Q: What does HSEsol give for Pt1 S1 (P42/mmc) (under 3 GPa)?
A: The computed direct band gap is 1.792 eV.
In the lab, Pt1 S1 (P42/mmc) at ambient pressure shows an optical gap of 0.8 eV (298 K).